Calculated properties

## gaseous GeHF, name: fluorogermylene
G0W0@ωB97X-D3(BJ)//ωB97X-D3(BJ) results
remark: not checked against measurements
binding energy of occupied level 6 (counted from the highest, with levels of like energy grouped): 35.7 eV

## gaseous SiMeI, name: iodo(methyl)silicon
G0W0@ωB97X-D3(BJ)//ωB97X-D3(BJ) results
remark: not checked against measurements
binding energy of occupied level 6 (counted from the highest, with levels of like energy grouped): 21.2 eV
binding energy of occupied level 7 (counted from the highest, with levels of like energy grouped): 22.8 eV